First-principles data

Rb11Cu4Nb5Te20 (P1)
functional: r2SCAN+rVV10
mass density: 4.58 g/cc
cohesive energy: 3.53 eV atom⁻¹